First-principles data

Formula	Symmetry	System	Method	Remark	Result
indium gallium zinc oxide (ZnInGaO₄)	R3m	substitutional platinum on the indium site	r2SCAN	-	Bader charge of the Pt atom (defect charge +1) 1.61 e
the gas-phase dissociative ionization e⁻ + MoF2(OH) → MoF(OH)⁺ + F + 2 e⁻	-	-	r2SCAN-D4//ωB97X-D3(BJ)	not checked against measurements	thermochemical threshold energy at 0 K 13.36 eV
a-InGaZnO (In:Ga:Zn = 1:3:6)	-	O atom (neighbours Ga at 1.85 Å (which has 4 O), Ga at 1.96 Å (4 O), Zn at 2.05 Å (4 O), Zn at 2.13 Å (5 O)), quenched structure 1, no defects, broadening of 1 eV, energy axis shifted so the ZnO peak matches experiment	LAK with a full core hole on r2SCAN geometries	such values missed their lab check; a learned potential made the glass	onset of the O K-edge absorption (where the cross-section reaches 0.25 Mb) 532.76 eV; centroid of the O K-edge absorption (over 528 to 548 eV) 538.56 eV; peak energy of the O K-edge absorption (the only peak) 535.0 eV
bare W(110)	-	tetrakis(dimethylamido)zirconium adsorbed on a full inhibitor layer of aniline (bound by aniline → C6H6N* + ½ H2; 2.0 per nm²), less one molecule per cell,, 1.48 nm² cell	transition-state theory on rev-vdW-DF2//r2SCAN+rVV10	not checked against measurements; with estimated vibrations	Arrhenius activation energy of molecular desorption (250 °C) 2.28 eV; log10 of the rate constant of molecular desorption in s⁻¹ (150 °C) -3.1; log10 of the rate constant of molecular desorption in s⁻¹ (250 °C) 2.1; log10 of the rate constant of molecular desorption in s⁻¹ (350 °C) 5.6
6-atom Al cluster on Ru(0001), with a full layer of H in fcc hollows	-	-	r2SCAN+rVV10	this method missed its lab check; reactions weren't searched for, so a lower one may exist	energy of a form that breaks surface bonds, relative to the lowest intact form -0.91 eV
TiO₂ (rutile)	-	(110) film strained 25% of the way to the lattice of WO2, space group Imma	LDA	not checked against measurements	strain energy relative to the stress-free cell 14.1 meV per formula unit; mean in-plane stress (positive if tensile) 0.2 GPa; strain imposed on the film's plane through the basal lattice constant (positive if tensile) 1.69 %; strain imposed on the film's plane through lattice constant c (positive if tensile) -1.41 %
single Pt adatom on clean AlN(101̄0)	-	-	r2SCAN+rVV10	-	distance to the nearest N atom (at its lowest site) 1.98 Å; height above the clean surface's outermost atom (at its lowest site) 1.61 Å; Bader charge (at its lowest site) -0.45 e; magnitude of its Hirshfeld spin moment (at its lowest site) 0.00 μB
gas-phase ion-pair formation e⁻ + Sb(vinyl)Cl2 → SbCl2⁻ + C2H3⁺ + e⁻	-	-	PBE0-D3(BJ)//ωB97X-D3(BJ)	not checked against measurements; a ground state's spin is unsure	thermochemical threshold energy at 0 K 9.66 eV
β-Si3N4(0001) with 6.0 NH2 and 6.0 NH per nm²	-	C atom (in C4H10Ga; bonded to 3 H and C; one of 2 alike) of the adsorbed product of the step N-H* + GaEt3 → N-GaEt2* + C2H6, coverage 0.67 per nm²	HSE06 ΔSCF on r2SCAN+rVV10 geometries	its lab check passed, but had no case like this; the product may have lower forms	core-level C 1s binding energy (from the vacuum level of the adsorbate-free surface, calibrated to one measured line) 288.65 eV
the aqueous cleavage of the Al-O bond of Al(OH)F(H2O)-OAl(OH)2(H2O) (a cluster model of Al2O3) by H2O2 (keeping its O-O bond)	-	3 further explicit waters, etchant at 1 mol/L, a path on which the metal first binds the new group	r2SCAN-D4/SMD//B3LYP-D4	this method missed its lab check; includes the metal's uptake of water; the metal may hold too few waters; forms with a further bridge, which can be much lower, were left out	Gibbs energy of the reactant complex relative to the separated reactants (25 °C) -19.6 kJ/mol; Gibbs energy of the first transition state relative to the separated reactants (Al-O forms, 25 °C) -8.0 kJ/mol; Gibbs energy of the first intermediate relative to the separated reactants (with the bond whole and a new group other than water on the metal, 25 °C) -23.6 kJ/mol; Gibbs energy of the second transition state relative to the separated reactants (3 H transfers, 25 °C) -13.5 kJ/mol; Gibbs energy of the second intermediate relative to the separated reactants (with the bond whole and a new group other than water on the metal, 25 °C) -30.6 kJ/mol; Gibbs energy of the third transition state relative to the separated reactants (Al-O breaks, 25 °C) 9.6 kJ/mol
silicon (Si)	Fd3̄m	hydrostatic tensile loading	RPBE	not checked against measurements	ideal hydrostatic tensile strength (first peak of the true stress) 13.3 GPa; engineering mean linear strain at the peak stress 14 %
cod/Cu(111)	-	1.41 nm² cell, cod: 1,5-cyclooctadiene	optB88-vdW//rev-vdW-DF2	not checked against measurements	mean adsorption energy per adsorbate (negative if bound) (0.7 per nm²) -0.87 eV
dissociative attachment of a free electron to GaF₂(NH₂) (gas phase, products GaF(NH₂)⁻ and F)	-	-	PBE0-D3(BJ)//ωB97X-D3(BJ)	not checked against measurements	thermochemical threshold energy at 0 K 3.26 eV
amorphous HfO2 with 6.7 OH per nm²	-	reaction MoCl5 → MoCl4* + Cl* at a full inhibitor layer of aniline (bound by aniline + OH* → C6H6N* + H2O; 4.2 per nm²), 1.19 nm² cell	rev-vdW-DF2//r2SCAN+rVV10	not checked against measurements; an unconfirmed saddle; one patch of a glass that a learned potential made	transition-state energy (relative to the separated reactants) 1.33 eV; shift of the transition-state energy by the inhibitor (inhibited less uninhibited surface, each at its best site) 3.49 eV
the aqueous equilibrium [Ti(OH)4(H2O)2] + C4H6O5 ⇌ [Ti(C4H3O5)(OH)(H2O)2] + 3 H2O	-	ligand, in any protonation state: L-malate	DLPNO-CCSD(T)/CBS//B3LYP-D4 plus ωB97M-V/SMD solvation with no outer waters	not checked against measurements, and ωB97M-V/SMD's mean absolute error on binding constants is 8.1 log units	log10 of the equilibrium constant at 25 °C 14.1
amorphous Al2O3 with 7.2 F per nm²	-	surface Al atom (bonded to F and 4 O; 2.0 Å below the surface's top heavy atom)	HSE06 ΔSCF on r2SCAN+rVV10 geometries	its lab check passed, but had no case like this; one small patch, and a learned potential made the glass; the surface is metastable, as it has a lower form	core-level Al 2p3/2 binding-energy shift (relative to the substrate's own line) 0.90 eV
bulk HfF4	C2/c	etch reaction HfF4(s) + CO(g) → HfF4(CO)(g)	rev-vdW-DF2//r2SCAN+rVV10	only r2SCAN+rVV10 has a lab check's verdict	overall reaction energy per atom removed 1.69 eV
[ZnF₃(H₂O)₂]⁻(aq)	-	TBPY-5 geometry, singlet spin state	B3LYP-D4/C-PCM with no outer waters	-	highest harmonic wavenumber 3836 cm-1
amorphous SiO2 with 4.1 OH per nm²	-	Hf atom (in C11H24HfN3; bonded to 3 N and 5 C, and to O of the surface) of reacted HfCp(NMe2)3 (turned into C11H24HfN3 (with H from the slab, on O)), coverage 0.69 per nm²	HSE06 ΔSCF on r2SCAN+rVV10 geometries	not checked against measurements; one small patch, and a learned potential made the glass; the surface is metastable, as it has a lower form; other products may be lower; less sure for a transition metal in a compound	core-level Hf 4f7/2 binding-energy shift (relative to Hf bonded to 3 N and 5 C in gaseous HfCp(NMe2)3) 0.77 eV
SiC	P63mc	C vacancy at the threading edge (a-type) dislocation, 4H polytype, Burgers vector 1/3⟨11-20⟩, line along [0001], glide plane (1-100), lowest core structure found, one defect per 10.1 Å of line	dielectric-dependent r2SCAN hybrid on r2SCAN geometries	the same calculation in r2SCAN missed its lab check in Si; may not be converged with the cell's size; a better reconstructed core would probably bind less	binding energy to the dislocation (positive if they attract, Fermi level at mid-gap, charge 0 at the core and +2 in the bulk) 5.31 eV
a shorted capacitor of wurtzite Al0.67Sc0.33N (0001) between Mo(110) electrodes	-	8 cation planes thick, ordered alloy with zigzag chains of the rarer cation, bcc Mo strained to fit the film, abrupt single-domain model, with 2/3 N added for each outermost cation at its top interface, polarized toward the top interface, planes counted from the interface that the polarization points away from	r2SCAN+rVV10	not checked against measurements	density of states at the Fermi level in cation plane 1 0.042 per eV per cation; density of states at the Fermi level in cation plane 2 0.0041 per eV per cation; density of states at the Fermi level in cation plane 3 0.00053 per eV per cation; density of states at the Fermi level in cation plane 4 6.8e-05 per eV per cation; density of states at the Fermi level in cation plane 5 4.9e-05 per eV per cation; density of states at the Fermi level in cation plane 6 0.00043 per eV per cation
gas-phase reaction e + (TaF₅)2 → TaF₅⁺ + TaF₅ + 2e (dissociative ionisation)	-	-	B2GP-PLYP-D3(BJ)//ωB97X-D3(BJ)	not checked against measurements	thermochemical threshold energy at 0 K 14.70 eV
wurtzite-type Al₀.₆₇Sc₀.₃₃N doped with titanium on 2.08% of the cation sites and carbon on 2.08% of the anion sites	-	zero pressure, one Al₃₁Sc₁₆TiCN₄₇ SQS	LDA	the same calculation in r2SCAN+rVV10 missed its lab check	electromechanical coupling kt² 28.0 %
TiTaN2	I41/amd	Ni migration by the vacancy mechanism, an ordered alloy, on N's site, paired with a vacancy of N	r2SCAN	not checked against measurements	solute-vacancy binding energy (positive if they attract) 0.19 eV
tetragonal (P42/nmc) HfO₂:Pr with Pr at a cation-site fraction of 6.25% and compensating V_O at an O-site fraction of 1.56%	-	zero pressure, one Hf₃₀Pr₂O₆₃ SQS	r2SCAN+rVV10	not checked against measurements; the tetragonal cell is distorted, and is tetragonal only on average	shortest edge of the pseudocubic cell 5.093 Å; middle edge of the pseudocubic cell 5.099 Å; longest edge of the pseudocubic cell 5.186 Å
gaseous Hf(NMe2)(OH)2	-	name: (dimethylamido)dihydroxohafnium	binary-encounter-Bethe (BEB) theory on Hartree-Fock orbitals with an ωB97M-V threshold	not checked against measurements; Hartree-Fock's electronic state may differ from DFT's	electron-impact ionization rate coefficient (Maxwellian electrons, kT = 2 eV) 1.3e-15 m³/s; electron-impact ionization rate coefficient (Maxwellian electrons, kT = 3 eV) 6.1e-15 m³/s; electron-impact ionization rate coefficient (Maxwellian electrons, kT = 5 eV) 2.7e-14 m³/s; electron-impact ionization rate coefficient (Maxwellian electrons, kT = 10 eV) 1.2e-13 m³/s
an isolated pair of neutral Mn and Y atoms	-	lowest electronic state found, spin-unrestricted	scalar-relativistic r2SCAN	-	net number of unpaired spins (0.25 Å apart) 2; net number of unpaired spins (0.3 Å apart) 4; net number of unpaired spins (0.35 Å apart) 4; net number of unpaired spins (0.4 Å apart) 4; net number of unpaired spins (0.5 Å apart) 2; net number of unpaired spins (0.6 Å apart) 0.00
HfO₂ (polar orthorhombic, Pca2_1) with Ce on 12.5% of cation sites, dopants filling adjacent cation planes in turn, the planes perpendicular to the orthorhombic c axis of the polar phase	-	Hf₂₈Ce₄O₆₄ supercell, cell shape and volume relaxed to zero stress	r2SCAN+rVV10	not checked against measurements	Hill bulk modulus 221 GPa; Hill shear modulus 109 GPa
Si-terminated bare CoSi₂(111) surface (outermost trilayer Si-Co-Si)	-	F atom (in FS; bonded to S) of reacted SF4 (split into FS (on Co and Si) and 3 × F (on Si)), surface concentration Γ = 0.91 nm⁻²	r2SCAN on r2SCAN+rVV10 geometries	other products may be lower	Bader charge of F (ground state) -0.65 e; Bader charge of F (with the core hole, counting its charge) -0.01 e; adsorbate's gain of Bader electrons with the core hole (which overstates the charge transfer) 0.82
amorphous gallium zinc oxide (2:1 Ga:Zn) with one O replaced by Cl	-	charge +1, as a chloride ion, with Cl bonded to Ga at 2.27 Å, Zn at 2.30 Å	r2SCAN	a learned potential made the glass	highest harmonic wavenumber of the defect's atoms, with the host held 318 cm-1; Bader charge of that Cl -0.63 e
Ta(NMe2)5 adsorbed on bare Mo(110)	-	coverage 0.89 per nm², intact	rev-vdW-DF2	partly dissociated, with a bond stretched by over 18%; at best metastable, as a reacted form is lower in r2SCAN+rVV10	shortest bond from adsorbate Ta to surface Mo 2.88 Å
a-InGaZnO (In:Ga:Zn = 5:1:3)	-	O atom (bonded to 2 In and 1 Zn; to 2 In and 2 Zn without the defect; 2.92 Å from the defect) at an O vacancy holding two H (charge 0; as two H on metals; the missing O was bonded to 3 In and 1 Zn; nearest metals In at 1.9 Å, In at 2.5 Å, In at 2.5 Å, Zn at 2.6 Å and In at 3.6 Å)	LAK on r2SCAN geometries	such values missed their lab check; a learned potential made the glass	quadrupole coupling C_Q of ¹⁷O 4.55 MHz